Computed values

With DD-PBE0 on HSE06 geometries, we obtain for Al on Zr's site next to N on O's site in monoclinic ZrO2 (P21/c) (charge +1, spin 1/2, on the O site with 3 Zr at a mean 2.09 Å, about C1 symmetry, nucleus: Zr with 6 O at 2.03 to 2.30 Å and 1 N at 2.24 Å, 2.24 Å from the atom with the most spin) (remark: this charge is never the stable one) a ⁹¹Zr quadrupole coupling constant CQ of -50.5 MHz and a net unpaired spin inside the atomic Voronoi polyhedron of -0.011 electrons.